Simulation summary

When an oxygen–gallium divacancy (VO–VGa) in Ga1 In1 O4 Zn1 in P2/m, No. 10 (Ga and Zn ordered in rows, charge 0, spin 1/2, on the O site with 2 Ga and 2 Zn at a mean 1.99 Å, about C1 symmetry, nucleus: Zn with 4 O at 1.96 to 1.99 Å, 1.99 Å from the atom with the most spin) is calculated with hybrid DFT (HSE06) (remark: the isotropic part lacks core polarization), the a$_{iso}$(⁶⁷Zn) is -16.4 MHz and the ⁶⁷Zn anisotropic hyperfine constant b (A∥ = a + 2b) is -1.27 MHz.